First-principles data

the Cu-Pt-Ni-Al compound CuPtNi2Al2 in Amm2, orthorhombic (+1.6% uniaxial strain along [001], other dimensions held) was studied in SCAN+rVV10, where its DOS within ~0.2 eV of EF equals 0.413 states/eV per atom.
zirconium sulfide (Zr2S3) in C2/m, monoclinic (-1.5% uniaxial strain along [100]) was studied in r2SCAN meta-GGA, where its DOS within ~0.2 eV of EF equals 0.459 states/eV per atom, its strain energy per atom equals 1.770 meV per atom and its uniaxial stress (+ tensile, − compressive) equals -1.868 GPa.
Within MS-PBEl, the Pt-Ni-Cu-Al compound PtNiCu3Al5 in Cm, monoclinic is found to have a DOS within ~0.2 eV of EF of 0.286 states/eV per atom.
ZrNbSiGe in Pmmm, orthorhombic was studied in DFT (PBEsol), where its DOS within ~0.2 eV of EF equals 0.574 states/eV per atom and its average electron speed at the Fermi level equals 5.221 10⁵ m/s.
Within optB88-vdW, the Au-Zn compound Au5Zn in P-62m, hexagonal (-1.5% uniaxial strain along [0001], other dimensions held) is found to have a DOS within ~0.2 eV of EF of 0.273 states/eV per atom.
scandium bismuth sulfide (Sc4BiS3) in I4/mmm, tetragonal was studied in MS0, where its DOS within ~0.2 eV of EF equals 0.474 states/eV per atom.
Within HSE06 hybrid DFT, the Ce-Ir-Al-Sn compound CeIrAl4Sn2 in P4/mmm, tetragonal (remark: doubtful: the average over energy may be far from the value at the Fermi level itself, and can even change the other way) is found to have a DOS within ~0.2 eV of EF of 0.316 states/eV per atom.
the Mn-Ru-Co compound MnRu2Co in I4/mmm, tetragonal (on the lattice of MnFe2Co) was studied in r2SCAN meta-GGA, where its DOS within ~0.2 eV of EF equals 0.931 states/eV per atom, its average electron speed at the Fermi level equals 4.776 10⁵ m/s, its near-EF spin polarization equals -5.80 % and its highest spin magnetic moment among all atomic sites equals 1.832 μ_B.
GaSb (gallium antimonide) in I-4m2, tetragonal was studied in DFT (PBEsol), where its DOS within ~0.2 eV of EF equals 0.382 states/eV per atom, its average electron speed at the Fermi level equals 12.25 10⁵ m/s and its E − EWZ equals 118.5 meV per atom.
Within DFT (PBEsol), iron titanium silicide (Fe4TiSi3) in P4/mmm, tetragonal is found to have a DOS within ~0.2 eV of EF of 0.260 states/eV per atom.
Within r2SCAN meta-GGA, Nb2ZrSe4Te2 in P-3m1 is found to have a DOS within ~0.2 eV of EF of 0.532 states/eV per atom.
silver germanide (Ag7Ge) in Fm-3m, cubic was studied in SOGGA, where its DOS within ~0.2 eV of EF equals 0.267 states/eV per atom.
the Mn-Ni compound Mn3Ni in Pm-3n, cubic was studied in DFT (PBEsol), where its DOS within ~0.2 eV of EF equals 1.337 states/eV per atom.
Within rev-vdW-DF2, the W-Mo-Co compound W2MoCo3 in Pmm2, orthorhombic is found to have a DOS within ~0.2 eV of EF of 1.164 states/eV per atom.
Within DFT (PBEsol), NpPt2 in Fd-3m is found to have a DOS within ~0.2 eV of EF of 2.313 states/eV per atom, a near-EF spin polarization of 87.83 %, a highest spin magnetic moment among all atomic sites of 3.804 μ_B, a G_Hill of 88.85 GPa, a VRH-averaged elastic modulus E of 232.2 GPa and a stiffness matrix element C11 of 300.1 GPa.
Within DFT (PBEsol), the Fe-Ni compound FeNi5 in P4/mmm, tetragonal is found to have a DOS within ~0.2 eV of EF of 1.271 states/eV per atom, a near-EF spin polarization of -70.73 % and a highest spin magnetic moment among all atomic sites of 2.573 μ_B.
the Fe-Co-Ni compound Fe2Co3Ni2 in R3m, rhombohedral (on the lattice of Ru2Co3Ni2) was studied in DFT (PBEsol), where its DOS within ~0.2 eV of EF equals 1.212 states/eV per atom, its near-EF spin polarization equals -71.53 % and its highest spin magnetic moment among all atomic sites equals 2.572 μ_B.
Within r2SCAN meta-GGA, neodymium palladium germanide (NdPd2Ge2) in I4/mmm, tetragonal is found to have a DOS within ~0.2 eV of EF of 0.831 states/eV per atom, a near-EF spin polarization of 29.93 % and a highest spin magnetic moment among all atomic sites of 3.222 μ_B.
barium gallium oxide (Ba3GaO) in Pm-3m, cubic was studied in HSE06 hybrid DFT, where its DOS within ~0.2 eV of EF equals 0.803 states/eV per atom.
the Fe-Ni-Ga compound FeNi2Ga in P4/mmm, tetragonal was studied in HSE06 hybrid DFT, where its DOS within ~0.2 eV of EF equals 0.235 states/eV per atom, its near-EF spin polarization equals 8.24 % and its highest spin magnetic moment among all atomic sites equals 3.200 μ_B.
Within AM05, the Au-In compound AuIn8 in I4/mmm, tetragonal is found to have a DOS within ~0.2 eV of EF of 0.434 states/eV per atom.
VTe2 (vanadium ditelluride) in R3m, rhombohedral was studied in r2SCAN+D3(BJ), where its DOS within ~0.2 eV of EF equals 0.223 states/eV per atom, its average electron speed at the Fermi level equals 1.789 10⁵ m/s, its near-EF spin polarization equals 70.27 % and its highest spin magnetic moment among all atomic sites equals 1.193 μ_B.
Within r2SCAN meta-GGA, CoAu2AgIn2 in R3m (on the lattice of PdAu2AgIn2) is found to have a DOS within ~0.2 eV of EF of 0.576 states/eV per atom, a near-EF spin polarization of -43.10 % and a highest spin magnetic moment among all atomic sites of 2.092 μ_B.
the V-Re compound VRe in Imma, orthorhombic was studied in DFT (PBEsol), where its DOS within ~0.2 eV of EF equals 0.541 states/eV per atom, its average electron speed at the Fermi level equals 5.703 10⁵ m/s, its G_Hill equals 150.3 GPa, its VRH-averaged elastic modulus E equals 387.1 GPa, its isotropic Poisson ratio (VRH) equals 0.287 and its vL (polycrystal) equals 5.903 km s⁻¹.
HfZr2C2 in P3m1 was studied in DFT (PBEsol), where its DOS within ~0.2 eV of EF equals 0.250 states/eV per atom.
Within BEEF-vdW, CrFe2Co in I-4m2 (remark: doubtful) is found to have a DOS within ~0.2 eV of EF of 1.035 states/eV per atom, an average electron speed at the Fermi level of 2.605 10⁵ m/s, a near-EF spin polarization of -55.34 % and a highest spin magnetic moment among all atomic sites of 2.234 μ_B.
the Ra-Cr-Bi compound RaCr2Bi2 in I4/mmm, tetragonal (-1% biaxial strain in the (110) plane) was studied in HSE06 hybrid DFT, where its DOS within ~0.2 eV of EF equals 0.325 states/eV per atom and its highest spin magnetic moment among all atomic sites equals 3.945 μ_B.
the Ni-Ir-Pt compound Ni3IrPt4 in I4/mmm, tetragonal was studied in WC, where its DOS within ~0.2 eV of EF equals 1.519 states/eV per atom, its near-EF spin polarization equals -41.47 % and its highest spin magnetic moment among all atomic sites equals 0.805 μ_B.
Within HSE06 hybrid DFT, the Pt-Al-Ga compound PtAl4Ga in P4/mmm, tetragonal (on the lattice of PtAl4Si) is found to have a DOS within ~0.2 eV of EF of 0.271 states/eV per atom.
cobalt zinc silicide (Co3Zn2Si) in P-3m1, trigonal was studied in DFT (PBEsol), where its DOS within ~0.2 eV of EF equals 0.397 states/eV per atom.
Within r2SCAN meta-GGA, the Ni-Al-Cu compound NiAl2Cu5 in Pmmm, orthorhombic is found to have a DOS within ~0.2 eV of EF of 0.366 states/eV per atom.
Ta7Ni in I4/mmm (at 4.5 GPa) was studied in HSE06 hybrid DFT, where its DOS within ~0.2 eV of EF equals 0.512 states/eV per atom.